{"compound": "vanadium diphosphide (VP2)", "space_group": "C2/m, no. 12", "method": "r²SCAN", "EFG Vzz (V) [×10²¹ V/m²]": 2.89, "ηQ(V)": 0.72, "size of the V NMR quadrupolar coupling CQ [MHz]": 3.63, "highest zero-field quadrupole resonance frequency of the V nuclei [MHz]": 0.735}
{"compound": "Fe5Zn", "space_group": "Cmmm, no. 65", "method": "r²SCAN", "μ_Zn [μ_B]": -0.10}
{"compound": "Fe6NiP4", "space_group": "P-6m2, no. 187", "method": "r²SCAN", "⟨V_Bader⟩(Fe) [Å^3]": 9.8, "⟨V_Bader⟩(Ni) [Å^3]": 10.8, "⟨V_Bader⟩(P) [Å^3]": 13.9}
{"compound": "YScGa4", "space_group": "F-43m", "method": "r²SCAN", "NN Ga–Ga separation [Å]": 2.68, "shortest Sc–Ga distance [Å]": 3.15, "shortest Y–Ga distance [Å]": 3.15}
{"compound": "V4C2SbS", "space_group": "P-6m2, no. 187", "method": "r²SCAN", "bulk modulus K [GPa]": 151}
{"compound": "NaBaFeAmO6", "space_group": "F-43m, no. 216", "method": "HSE06", "computed band gap Eg [eV]": 1.61}
{"compound": "CsZr2(AsO4)3", "space_group": "R-3c, no. 167", "method": "r²SCAN", "me* (DOS) [m_0]": 13, "effective conduction band density of states (300 K) [cm⁻³]": 1.1e+21, "spacing of the two lowest CBs [eV]": 0.00, "hole mass [m_0]": 11, "hole DOS mass mdh [m_0]": 7.4, "valence-band effective DOS at room temperature [cm⁻³]": 5e+20}
{"compound": "Li2NdGdF8", "space_group": "I-4, no. 82", "method": "HSE06", "remark": "4f levels left out", "computed band gap Eg [eV]": 9.96}
{"compound": "CaCr2S4", "space_group": "Imma, no. 74", "method": "r²SCAN", "volume magnetization μ0M [T]": 0.51}
{"compound": "cubic Cu3B7O13Cl boracite", "method": "r2SCAN+U", "EFG Vzz (Cu) [×10²¹ V/m²]": -19.9, "ηQ(Cu)": 0.00, "size of the Cu NMR quadrupolar coupling CQ [MHz]": 106, "highest zero-field quadrupole resonance frequency of the Cu nuclei [MHz]": 52.8, "EFG Vzz (Cl) [×10²¹ V/m²]": 0.00}
{"compound": "Ag2Cr2RhS6", "space_group": "C2/m", "method": "r²SCAN", "plasma energy ħω_p [eV]": 0.45, "r.m.s. Fermi speed [×10⁵ m/s]": 1.12, "interconnect figure of merit ρλ [×10⁻¹⁶ Ω m²]": 292, "lowest free-carrier plasma energy [eV]": 0.40, "ħω_p (max) [eV]": 0.52, "resistivity–mean free path product along the best axis [×10⁻¹⁶ Ω m²]": 226}
{"compound": "Ba2NiGe3", "space_group": "Fmmm, no. 69", "method": "r²SCAN", "second-order elastic constant C44 [GPa]": 28.5, "second-order elastic constant C55 [GPa]": 37.2, "second-order elastic constant C66 [GPa]": 27.8}
{"compound": "RbBePaSe4", "space_group": "P21/m, no. 11", "method": "r2SCAN+rVV10", "EFG Vzz (Rb) [×10²¹ V/m²]": 2.57, "ηQ(Rb)": 0.62, "size of the Rb NMR quadrupolar coupling CQ [MHz]": 8.29, "highest zero-field quadrupole resonance frequency of the Rb nuclei [MHz]": 4.40, "EFG Vzz (Be) [×10²¹ V/m²]": 0.101, "ηQ(Be)": 0.86}
{"compound": "C13H9Cu2N3O4", "space_group": "Pc, no. 7", "method": "r2SCAN+rVV10", "shortest Cu–N distance [Å]": 1.80}
{"compound": "tavorite lithium vanadium fluorophosphate", "method": "HSE06", "computed band gap Eg [eV]": 3.10}
{"compound": "Cs3O(NO2)", "space_group": "I4cm", "method": "r²SCAN", "me* (DOS) [m_0]": 16, "effective conduction band density of states (300 K) [cm⁻³]": 1.6e+21, "spacing of the two lowest CBs [eV]": 0.00, "hole mass [m_0]": 1.4, "hole DOS mass mdh [m_0]": 5.4, "valence-band effective DOS at room temperature [cm⁻³]": 3.2e+20}